Simulation summary

## Bi$_5$Sb$_3$ (space group Cm, No. 8)
r2SCAN+rVV10 results
nearest neighbours (Bi–Sb): 2.99 Å
nearest neighbours (Bi–Bi): 3.06 Å

## C$_6$H$_8$BrN$_3$O$_2$ (space group P2$_1$/c, No. 14)
r2SCAN+rVV10 results
nearest neighbours (C–H): 1.08 Å
nearest neighbours (O–N): 1.24 Å
nearest neighbours (C–N): 1.34 Å
nearest neighbours (C–Br): 1.97 Å

## La$_4$RhSn (space group C2/c, No. 15)
r2SCAN meta-GGA results
nearest neighbours (La–Rh): 2.73 Å
nearest neighbours (La–Sn): 3.41 Å

## MnSnVF$_6$ (space group P$\bar{3}$1c, No. 163)
r2SCAN+U results
nearest neighbours (V–F): 2.09 Å
nearest neighbours (Mn–F): 2.12 Å
nearest neighbours (Sn–F): 2.41 Å

## CuNiI$_4$ (space group C2, No. 5)
r2SCAN+U+rVV10 results
nearest neighbours (Ni–I): 2.55 Å
nearest neighbours (Cu–I): 2.56 Å

## La$_4$PtPTe$_2$ (space group P2/m, No. 10)
r2SCAN+rVV10 results
nearest neighbours (La–Pt): 2.94 Å
nearest neighbours (La–P): 2.98 Å
nearest neighbours (La–Te): 3.25 Å

## Ca$_2$RhPdN (space group P4/mmm, No. 123)
r2SCAN meta-GGA results
nearest neighbours (Rh–N): 1.87 Å
nearest neighbours (Ca–N): 2.48 Å
nearest neighbours (Ca–Pd): 3.11 Å

## CaPt2Au10 (space group Fmmm)
r2SCAN meta-GGA results
nearest neighbours (Pt–Au): 2.72 Å
nearest neighbours (Au–Au): 2.74 Å
nearest neighbours (Ca–Au): 3.12 Å

## difluorobenzene (space group P2$_1$/c, No. 14)
r2SCAN+rVV10 results
nearest neighbours (C–H): 1.08 Å
nearest neighbours (C–F): 1.34 Å

## LaNiB$_4$ (space group I4/mmm, No. 139)
r2SCAN meta-GGA results
nearest neighbours (B–B): 1.76 Å
nearest neighbours (Ni–B): 2.13 Å
nearest neighbours (La–B): 2.87 Å

## Rh$_4$Zn$_5$Ge (space group C2/m, No. 12)
r2SCAN meta-GGA results
nearest neighbours (Rh–Ge): 2.50 Å
nearest neighbours (Rh–Zn): 2.53 Å
nearest neighbours (Zn–Ge): 2.62 Å

## Ba2Cu2AmNbO8 (space group P4/mmm)
r2SCAN meta-GGA results
nearest neighbours (Nb–O): 1.96 Å
nearest neighbours (Cu–O): 1.98 Å
nearest neighbours (Am–O): 2.46 Å
nearest neighbours (Ba–O): 2.82 Å

## ZnSnSi$_4$O$_{10}$ (space group P4/ncc, No. 130)
r2SCAN meta-GGA results
nearest neighbours (Si–O): 1.61 Å
nearest neighbours (Zn–O): 2.03 Å
nearest neighbours (Sn–O): 2.36 Å

## La$_3$PtSn$_3$ (space group C2/m, No. 12)
r2SCAN meta-GGA results
nearest neighbours (Pt–Sn): 2.73 Å
nearest neighbours (Sn–Sn): 2.98 Å
nearest neighbours (La–Pt): 3.20 Å
nearest neighbours (La–Sn): 3.26 Å

## LaMgNi4 (space group F-43m)
r2SCAN meta-GGA results
nearest neighbours (Ni–Ni): 2.46 Å
nearest neighbours (Mg–Ni): 2.93 Å
nearest neighbours (La–Ni): 2.94 Å

## Y2ScHfP4 (space group P2/m)
r2SCAN meta-GGA results
nearest neighbours (Hf–P): 2.65 Å
nearest neighbours (Sc–P): 2.68 Å
nearest neighbours (Y–P): 2.79 Å